DFT results

PET-OMat-S+D3(BJ) (machine-learned potential) predicts that SiS2 (P21/c) has an energy relative to the Ibam structure of -5.91 meV/atom.